PBEsol gives Hf2ReB2 (P4/mbm) a ΔE_f of -0.79 eV/atom.
r2SCAN gives AlSi7C8 (F-43m) a ΔE_f of -0.18 eV/atom.
r2SCAN predicts that CoNi3Be4 (Im-3m) has a ΔE_f of -0.43 eV/atom.
HSE06 gives BaTaNbSe4 (Pbcm) a ΔE_f of -1.37 eV/atom.
r2SCAN predicts that Co2Ni3As2 (Ibam) has a ΔE_f of -0.10 eV/atom.
r²SCAN+rVV10 gives half-Heusler MgAuSn a ΔE_f of -0.47 eV/atom.
r2SCAN gives CaTiNiPtBi2 (I2_12_12_1) a ΔE_f of -0.61 eV/atom.
HSE06 predicts that Li3Sr3La5O12 (Pm) has a ΔE_f of -2.98 eV/atom.
r2SCAN predicts that MgSnAsP (Pna2_1) has a ΔE_f of -0.41 eV/atom.
r²SCAN+rVV10 gives AgAl3Sb2Te2 (P-4m2) a ΔE_f of -0.30 eV/atom.
r²SCAN+rVV10 predicts that CuBe2GaSe4 (I-4) has a ΔE_f of -0.73 eV/atom.
r²SCANh gives Rb4Hf4Ge3O16 (Pc) a ΔE_f of -2.75 eV/atom.
r²SCAN+rVV10 gives SrSe3 (P4/n) a ΔE_f of -1.14 eV/atom.
r2SCAN gives BaSbO3 (Fm-3m) a ΔE_f of -2.20 eV/atom.
r²SCAN+rVV10 gives BiRhSe (Pbca) a ΔE_f of -0.48 eV/atom.
r2SCAN predicts that Hf3Ta2CuSn3 (P6_3/mcm) has a ΔE_f of -0.31 eV/atom.
r²SCAN+D4 gives Hf4C2NCl2 (P-3m1) a ΔE_f of -1.63 eV/atom.
r2SCAN gives Ta2Nb6B (Cmcm) a ΔE_f of -0.19 eV/atom.
r2SCAN gives Mo5Si2As (I4/mcm) a ΔE_f of -0.21 eV/atom.
r2SCAN predicts that BeMoO4 (I-4) has a ΔE_f of -2.36 eV/atom.
r²SCAN+rVV10 gives K2CuV2O7 (P-42_1m) a ΔE_f of -2.26 eV/atom.
r2SCAN predicts that LaLuSc2O6 (Pmc2_1) has a ΔE_f of -3.81 eV/atom.
r2SCAN predicts that Mg4RhZn (I422) has a ΔE_f of -0.30 eV/atom.
r2SCAN gives Co5Si2B (I4/mcm) a ΔE_f of -0.29 eV/atom.